NaAgPbCl4 (space group Imma) was studied in r2SCAN+rVV10, where its ⟨q_Bader⟩(Na) equals 0.88 e, its ⟨q_Bader⟩(Ag) equals 0.61 e, its ⟨q_Bader⟩(Pb) equals 1.31 e and its ⟨q_Bader⟩(Cl) equals -0.70 e.
Within r2SCAN meta-GGA, Ba2 Bi1 O6 Zn1 (space group Fm-3m) is found to have a ⟨q_Bader⟩(Ba) of 1.60 e, a ⟨q_Bader⟩(Bi) of 2.53 e, a ⟨q_Bader⟩(Zn) of 1.48 e and a ⟨q_Bader⟩(O) of -1.20 e.
C16H15N3O3S (space group P-1) was studied in r2SCAN+rVV10, where its ⟨q_Bader⟩(C) equals 0.14 e, its ⟨q_Bader⟩(H) equals 0.10 e, its ⟨q_Bader⟩(O) equals -1.31 e, its ⟨q_Bader⟩(N) equals -1.02 e and its ⟨q_Bader⟩(S) equals 3.21 e.
Within r2SCAN+rVV10, β-FeSe (space group P4/nmm) is found to have a ⟨q_Bader⟩(Fe) of 0.76 e and a ⟨q_Bader⟩(Se) of -0.76 e.
Co2 Hf5 Pd1 Zr2 (space group P4/mbm) was studied in r2SCAN meta-GGA, where its ⟨q_Bader⟩(Hf) equals 0.94 e, its ⟨q_Bader⟩(Zr) equals 0.78 e, its ⟨q_Bader⟩(Co) equals -2.17 e and its ⟨q_Bader⟩(Pd) equals -1.90 e.
Within r2SCAN+U, B6 Fe4 O12 S1 (space group Cm) is found to have a ⟨q_Bader⟩(Fe) of 1.41 e, a ⟨q_Bader⟩(B) of 2.45 e, a ⟨q_Bader⟩(O) of -1.59 e and a ⟨q_Bader⟩(S) of -1.18 e.
Within r2SCAN+U, Ac1 Np3 O12 Rb4 (space group C2/m) is found to have a ⟨q_Bader⟩(Rb) of 0.85 e, a ⟨q_Bader⟩(Ac) of 2.32 e, a ⟨q_Bader⟩(Np) of 2.78 e and a ⟨q_Bader⟩(O) of -1.17 e.
Within r2SCAN meta-GGA, C1b MnPtSb is found to have a ⟨q_Bader⟩(Mn) of 0.97 e, a ⟨q_Bader⟩(Pt) of -1.33 e and a ⟨q_Bader⟩(Sb) of 0.36 e.
Within r2SCAN meta-GGA, Au1 Cu1 Mg1 Pt1 (space group Pmmm) is found to have a ⟨q_Bader⟩(Mg) of 1.64 e, a ⟨q_Bader⟩(Pt) of -0.99 e, a ⟨q_Bader⟩(Cu) of 0.14 e and a ⟨q_Bader⟩(Au) of -0.79 e.
Within r2SCAN+rVV10, Bi1 Br6 Cs1 In2 (space group R3) is found to have a ⟨q_Bader⟩(Cs) of 0.87 e, a ⟨q_Bader⟩(Bi) of 1.50 e, a ⟨q_Bader⟩(In) of 0.73 e and a ⟨q_Bader⟩(Br) of -0.64 e.
Hf1 Rb3 S8 Y3 (space group R-3m) was studied in r2SCAN+rVV10, where its ⟨q_Bader⟩(Rb) equals 0.82 e, its ⟨q_Bader⟩(Y) equals 2.03 e, its ⟨q_Bader⟩(Hf) equals 2.29 e and its ⟨q_Bader⟩(S) equals -1.35 e.
Within r2SCAN meta-GGA, Ag2 Al1 Ca1 (space group R-3m) is found to have a ⟨q_Bader⟩(Ca) of 1.42 e, a ⟨q_Bader⟩(Ag) of -1.14 e and a ⟨q_Bader⟩(Al) of 0.86 e.
Ag1 In1 Mg2 (space group P4/mmm) was studied in r2SCAN meta-GGA, where its ⟨q_Bader⟩(Mg) equals 1.53 e, its ⟨q_Bader⟩(Ag) equals -1.80 e and its ⟨q_Bader⟩(In) equals -1.26 e.
UNp2HfN4 (space group P2/m) was studied in r2SCAN meta-GGA, where its ⟨q_Bader⟩(U) equals 1.89 e, its ⟨q_Bader⟩(Np) equals 1.54 e, its ⟨q_Bader⟩(Hf) equals 2.15 e and its ⟨q_Bader⟩(N) equals -1.78 e.
Ca3Rh4Ge4 (space group I-43m) was studied in r2SCAN meta-GGA, where its ⟨q_Bader⟩(Ca) equals 1.42 e, its ⟨q_Bader⟩(Rh) equals -0.87 e and its ⟨q_Bader⟩(Ge) equals -0.19 e.
Within r2SCAN+rVV10, NiTi4Te8 (space group C2/m) is found to have a ⟨q_Bader⟩(Ni) of 0.20 e, a ⟨q_Bader⟩(Ti) of 1.45 e and a ⟨q_Bader⟩(Te) of -0.75 e.
Within r2SCAN meta-GGA, Ca1 Ga6 Pd1 (space group P4/mmm) is found to have a ⟨q_Bader⟩(Ca) of 1.40 e, a ⟨q_Bader⟩(Pd) of -0.94 e and a ⟨q_Bader⟩(Ga) of -0.08 e.
O9 Sc2 Sr3 Te1 (space group P-3m1) was studied in r2SCAN meta-GGA, where its ⟨q_Bader⟩(Sr) equals 1.64 e, its ⟨q_Bader⟩(Sc) equals 2.07 e, its ⟨q_Bader⟩(Te) equals 3.48 e and its ⟨q_Bader⟩(O) equals -1.39 e.
CaBi3O7 (space group Pnma) was studied in r2SCAN meta-GGA, where its ⟨q_Bader⟩(Ca) equals 1.63 e, its ⟨q_Bader⟩(Bi) equals 2.20 e and its ⟨q_Bader⟩(O) equals -1.18 e.
Ag2 Ca5 Pd2 (space group Cmce) was studied in r2SCAN meta-GGA, where its ⟨q_Bader⟩(Ca) equals 1.32 e, its ⟨q_Bader⟩(Pd) equals -1.79 e and its ⟨q_Bader⟩(Ag) equals -1.51 e.
Within r2SCAN meta-GGA, Ge2 O5 Sr1 (space group C2/c) is found to have a ⟨q_Bader⟩(Sr) of 1.65 e, a ⟨q_Bader⟩(Ge) of 2.51 e and a ⟨q_Bader⟩(O) of -1.33 e.
ordered Zr0.5Ti1.5Ge (space group I4mm) was studied in r2SCAN meta-GGA, where its ⟨q_Bader⟩(Zr) equals 1.34 e, its ⟨q_Bader⟩(Ti) equals 0.88 e and its ⟨q_Bader⟩(Ge) equals -1.99 e.
Ag2 Al3 Ba1 (space group C2/m) was studied in r2SCAN meta-GGA, where its ⟨q_Bader⟩(Ba) equals 1.22 e, its ⟨q_Bader⟩(Ag) equals -1.66 e and its ⟨q_Bader⟩(Al) equals 0.70 e.
Rb2MnPdBr6 (space group Fm-3m) was studied in r2SCAN+U+rVV10, where its ⟨q_Bader⟩(Rb) equals 0.87 e, its ⟨q_Bader⟩(Mn) equals 1.36 e, its ⟨q_Bader⟩(Pd) equals 0.65 e and its ⟨q_Bader⟩(Br) equals -0.63 e.